formula  space group  theory  E_f [eV atom⁻¹]
orthorhombic TiVMo2N2  Imm2  r2SCAN+SOC  -0.80